{"compound": "WMoCr", "space_group": "P3m1", "system": "neutral W vacancy (14-fold site), 36-atom cell", "method": "HSE06", "density of states within about 0.4 eV of the Fermi level [states/eV per atom]": 0.472}
{"compound": "intermetallic BaNiSn", "space_group": "P213", "method": "optB86b-vdW", "density of states within about 0.4 eV of the Fermi level [states/eV per atom]": 0.458}
{"compound": "calcium lead antimonide (Ca10PbSb5)", "space_group": "Amm2", "system": "far pair", "method": "OFR2", "density of states within about 0.4 eV of the Fermi level [states/eV per atom]": 0.271}
{"compound": "intermetallic Ba2Mg4In3Ga", "space_group": "P-4m2", "system": "neutral interstitial boron (B_i), 30-atom cell", "method": "mBEEF", "density of states within about 0.4 eV of the Fermi level [states/eV per atom]": 0.535}